[r2SCAN+rVV10 with independent particles and HSE06's gap, at long wavelengths] tetragonal KGa₃ (I-4m2): static birefringence Δn (IPA) = 0.533, long-wavelength refractive index (IPA) = 4.93
[r²SCAN] Sr2GeO4 (P21/c), (011) surface: γ_surf = 0.9 J/m^2
[r²SCAN] tetragonal VAl (110) surface (P4/mmm): work function Φ = 4.4 eV
[r²SCAN] rhombohedral AlSiTe (R-3m): elastic shear modulus = 17 GPa, Young's modulus = 41 GPa
[r2SCAN+U] LiNbO3-type FeScO₃ (0001) surface (R3c): γ_surf = 1.5 J/m^2
[Meep, on r2SCAN] beta-hafnium metal: 365 nm extinction ratio as a wire-grid polarizer = 26.2 dB, WGP transmission T (λ = 365 nm) = 66 %
[r²SCAN] rhombohedral Ti₂CN (R-3m): density ρ = 5.16 g/cm3, energy relative to competing phases = 8 meV per atom, cohesive energy of the solid = 6.94 eV per atom, DOS(EF) = 0.33 per eV per atom
[r2SCAN+rVV10] orthorhombic ZnSnSbP (I2₁2₁2₁): formation energy per atom = -0.1 eV per atom
[r2SCAN+U] monoclinic Li₄Ni₃Ti₅O₁₆ (P2/m): density ρ = 4.04 g/cm3, energy relative to competing phases = 19 meV per atom
[Boltzmann transport with scattering in proportion to the density of states (r2SCAN's bands fitted to HSE06's, with spin-orbit coupling)] chalcopyrite copper gallium ditelluride (I-42d), temperature: 600, bands: hse06, doping: 19: S (ne = 10¹⁹ cm⁻³, T = 600 K, τ⁻¹ ∝ DOS) = -132 uV/K, p-type Seebeck coefficient S (10¹⁹ cm⁻³, 600 K, DOS-proportional scattering) = 261 uV/K
[Meep, on r2SCAN with the gap of HSE06] Ca3Ga2O6 (I4/mmm): extinction ratio of the wire-grid polarizer at 193 nm = 6.6 dB, optical transmittance of the wire grid at a wavelength of 193 nm = 66 %
[HSE] Mo13O33 (C2): density ρ = 4.92 g/cm3
[r2SCANh] rhombohedral RbLaO₂ (R-3m): net magnetic moment μ = 0.0 μ_B/atom
[r²SCAN] orthorhombic calcium diazide (Fddd): formation energy per atom = -0.2 eV per atom; vs measured: formation enthalpy = 14.6 kJ/mol
[Ziman's formula (on r2SCAN's electron-phonon coupling, with PBEsol's spin-orbit correction)] ZrTaNi6 (P-6m2): relative increase in electron-phonon resistivity with temperature at 300 K in r²SCAN (spin-orbit correction included, if any) = 0.371 % per K
[r2SCAN+rVV10] tetragonal CaIn (I4/mmm): bulk modulus B0 = 40 GPa